[r2SCAN] Pd₅Ni₇ (space group C2/m), (100) slab, thickness t = 17.5 Å: surface energy = 1.72 J/m²
[N12] Ni₆In₂N (space group Fm3̄m), (111) slab, thickness t = 17.3 Å (remark: doubtful: it includes the strain energy of another functional's geometry): surface energy = 1.43 J/m²
[HSE06] PbHfO₃ (lead hafnium oxide) (space group C2/m), (110) slab, thickness t = 14.9 Å: surface energy = 0.50 J/m²
[LDA] CaCu₂Ge (space group P6₃/mmc), (101̄0) slab, thickness t = 7.1 Å (remark: doubtful: it includes the strain energy of another functional's geometry): surface energy = 1.36 J/m²
[HSE12s] Ta₂NbMo₈ (space group C2/m), (100) slab, thickness t = 7.8 Å (remark: doubtful: it includes the strain energy of another functional's geometry): surface energy = 3.67 J/m²
[HSE12s] IrNiCu₂ (space group P4mm), (110) slab, thickness t = 5.5 Å (remark: doubtful: it includes the strain energy of another functional's geometry): surface energy = 1.98 J/m²
[MACE-MPA-0 (machine-learned potential)] Ir₈Co (space group I4/mmm), (100) slab, thickness t = 12.1 Å: surface energy = 2.92 J/m²
[PBEsol] NbRhAl2 (space group P4/mmm), (110) surface, 4.1 Å film: surface energy = 1.96 J/m²
[HSE06] TaMo (space group C2/m), (100) slab, thickness t = 15.9 Å (remark: doubtful: it includes the strain energy of another functional's geometry): surface energy = 3.19 J/m²
[EAM (force field)] Pt₂AuAg₃ (space group P3̄m1), (0001) slab, thickness t = 14.1 Å: surface energy = 0.71 J/m²
[HISS+SOC] In₂SeS (space group Pmn2₁), (110) slab, thickness t = 7.6 Å (remark: doubtful: it includes the strain energy of another functional's geometry): surface energy = 0.55 J/m²
[PBEsol] WPt₃Cu₂ (space group P4/mmm), (110) slab, thickness t = 5.9 Å: surface energy = 2.51 J/m²
[r2SCAN] La₃Ru₂Cu₄ (space group C2/m), (010) slab, thickness t = 4.2 Å: surface energy = 1.07 J/m²
[HISS] LiGaSi (space group F4̄3m), (110) slab, thickness t = 10.3 Å (remark: doubtful: it includes the strain energy of another functional's geometry): surface energy = 1.18 J/m²
[HSE06] Sr₂ScSbO₆ (space group P2₁/c), (010) slab, thickness t = 11.4 Å: surface energy = 1.39 J/m²
[PET-OMat-S (machine-learned potential)] Fe₃PtPd₂ (space group Pmmm), (110) slab, thickness t = 8.7 Å: surface energy = 1.69 J/m²
[MACE-MPA-0 (machine-learned potential)] BaCuMnSe₃ (space group Cmcm), (110) slab, thickness t = 11.4 Å: surface energy = 0.29 J/m²
[PET-MAD-S 1.6 (machine-learned potential)] IrRh2 (space group I41/amd), (001) surface, 11.4 Å film: surface energy = 2.94 J/m²
[r2SCAN] Cs2PoI6 (space group Fm-3m), (111) surface, 13.5 Å film: surface energy = 0.06 J/m²
[r²SCAN+D3(BJ)] ZnP₂ (zinc diphosphide) (space group Pna2₁), (010) slab, thickness t = 5.1 Å: surface energy = 1.22 J/m²
[r²SCAN+SOC] Sr₂Cu₂HfSe₅ (space group C2/m), (010) slab, thickness t = 6.0 Å (remark: doubtful: it includes the strain energy of another functional's geometry): surface energy = 0.73 J/m²
[HISS] V₉Mo₂ (space group C2/m), (110) slab, thickness t = 4.0 Å (remark: doubtful: it includes the strain energy of another functional's geometry): surface energy = 2.79 J/m²
[LDA] SrMgZn2 (space group R-3m), (11-20) surface, 6.9 Å film: surface energy = 1.06 J/m²
[HSE06] Co₂Se₃ (dicobalt triselenide) (space group R3̄c), (0001) slab, thickness t = 10.3 Å (remark: doubtful: it includes the strain energy of another functional's geometry): surface energy = 1.13 J/m²
[r²SCAN+SOC] La3AuAg3 (space group Imm2), (100) surface, 9.3 Å film (remark: doubtful: it includes the strain energy of another functional's geometry): surface energy = 0.90 J/m²
[PET-OMat-S (machine-learned potential)] YB2C (space group Pbam), (010) surface, 3.4 Å film: surface energy = 2.34 J/m²
[HSE12s] GaBi₂ (space group I4/mmm), (100) slab, thickness t = 9.3 Å (remark: doubtful: it includes the strain energy of another functional's geometry): surface energy = 0.38 J/m²
[HSE06] CuGeAsSe (space group R3m), (112̄0) slab, thickness t = 3.9 Å (remark: doubtful: it includes the strain energy of another functional's geometry): surface energy = 0.37 J/m²
[r2SCAN] UHg₂ (space group P6/mmm), (112̄0) slab, thickness t = 12.7 Å (remark: doubtful: it includes the strain energy of another functional's geometry): surface energy = 0.90 J/m²
[HSE06] Na2TlAs (space group P21/m), (010) surface, 4.5 Å film: surface energy = 0.31 J/m²
[HSE06] Sr₄SSe₃ (space group P2/c), (110) slab, thickness t = 11.0 Å: surface energy = 0.59 J/m²
[PBEsol] SrAu₆Si (space group R3̄m), (101̄0) slab, thickness t = 3.9 Å: surface energy = 0.82 J/m²